Crystal & Symmetry & Functional & Remark & Formation energy [eV/atom] \\
\hline
Al₂TaCo₃ & #8 & DFT (PBEsol) & - & -0.24 \\
Ga₅AlN₆ & #8 & DFT (PBEsol) & - & -0.77 \\
Ru₃IrO₈ & #12 & revTPSS & doubtful: it includes the strain energy of another functional's geometry & -0.89 \\
ordered Hf₀.₅Zr₀.₅S₂ & #166 & DFT (r2SCAN) & - & -1.50 \\
Sr3Ga2CrO8 & P21 & PBE+U & - & -2.66 \\
Ge4SSe3 & Cc & rev-vdW-DF2 & - & -0.29 \\
AuBiS₂ & #156 & PBE+D3(BJ) & - & -0.01 \\
La3PbVO8 & Cmcm & PBE+U & - & -3.23 \\
AgNdO₂ & #141 & MACE-MPA-0 (machine-learned potential) & - & -2.19 \\
IrPtCu2Al8 & C222 & DFT (r2SCAN) & doubtful: it includes the strain energy of another functional's geometry & -0.44 \\
AlB₇Sb₈ & #187 & PET-OMAD-S (machine-learned potential) & doubtful: it includes the strain energy of another functional's geometry & 0.93 \\
Al₃PAs₂ & #119 & DFT (r2SCAN) & - & -0.67 \\